Calculated properties

| Formula | Case | Theory | Remark | Result |
|---|---|---|---|---|
| aqueous cleavage of the Si-O bond of SiF2-O in the ring SiF2O(SiH2O)3 (a cluster model of SiO2) by F⁻ | 3 further explicit waters, etchant at 1 mol/L, associative path | PBE0-D3(BJ)/SMD//B3LYP-D4 | this method missed its lab check; in ωB97M-V/SMD it lies below a neighboring minimum, so is no barrier from that side | Gibbs energy of the first transition state relative to the separated reactants (Si-F forms, 25 °C) 26.3 kJ/mol |
| bare NiAl (110) substrate | F atom (bonded to Al of the surface) of reacted CF (split into C (on Al and Ni) and F (on Al)), coverage 1.08 per nm² | r2SCAN ΔSCF on r2SCAN+rVV10 geometries | not checked against measurements; other products may be lower | core-level F 1s binding-energy shift (relative to F bonded to H in gaseous HF, after adding the adsorbate-free surface's work function) -6.12 eV; initial-state part of the F 1s shift (relative to F bonded to H in gaseous HF, after adding the adsorbate-free surface's work function) -1.78 eV; final-state (screening) part of the F 1s shift (relative to F bonded to H in gaseous HF, after adding the adsorbate-free surface's work function) -4.34 eV |
| Ca-doped polar orthorhombic Hf0.5Zr0.5O2 (Pca2₁) with Ca on 3.12% of cation sites and charge-compensating vacancies on 1.56% of O sites | (001) film at +1% biaxial strain, one quasi-random Zr16Hf15CaO63 cell, single domain, axis 1 the long one and 3 along the polarization as counted from fluorite | LDA | not checked against measurements | elastic constant C11 363 GPa; elastic constant C22 383 GPa; elastic constant C33 366 GPa; elastic constant C23 126 GPa; elastic constant C13 120 GPa; elastic constant C12 140 GPa |
| isolated Ru atom adsorbed on the clean α-Al2O3(0001) surface | - | rev-vdW-DF2 | the same calculation in r2SCAN+rVV10 missed its lab check on barriers; functionals disagree on its spin | hopping diffusion barrier in the easiest direction 0.455 eV |